First-principles data

1. rhombohedral Cd₈S₆SeTe in R3m, no. 160, uniaxially strained by +1% along [0001]: PET-OMAD-S (machine-learned potential) minimum optical phonon frequency ω_min at the Γ point (imaginary modes negative) 17.95 1/cm
2. triclinic SnHfSiGeO₇ in P1, no. 1, uniaxially strained by -1.2% along [001]: GGA-PBEsol (remark: without LO-TO splitting) highest Γ-point phonon frequency 918 1/cm
3. tetragonal MoRh in P4/mmm, no. 123: HSEsol near-Fermi-level density of states (DOS, window half-width ≈ 0.4 eV) 0.417 states/eV per atom, maximum zone-centre vibrational frequency of the computational cell 245.5 1/cm
4. hexagonal NaSnP in P6₃mc, no. 186: HSE06+D3(BJ) computed smallest valence-to-conduction band gap at the same k-point 1.854 eV
5. rhombohedral CoTaO₃ in R3̄, no. 148: GGA-PBEsol (remark: without LO-TO splitting) highest Γ-point phonon frequency 613 1/cm
6. tetragonal Fr₂AgScBr₂Cl₄ in I4/mmm, no. 139: TM ΔHf -1.85 eV/atom
7. tetragonal AgZnVO₄ in I4̄, no. 82: GGA-PBEsol direction-averaged optical dielectric constant 4.420, directionally averaged long-wavelength refractive index 2.102, ne − no 0.131
8. tetragonal LiSr₂AuO₄ in P4/mmm, no. 123: r²SCAN density 6.585 g/cm³, average nearest-neighbour interatomic distance 2.177 angstrom, lattice parameter a 5.716 angstrom, c lattice constant 3.420 angstrom, mean distance d_avg of the 4 nearest atoms from the Au site 2.019 angstrom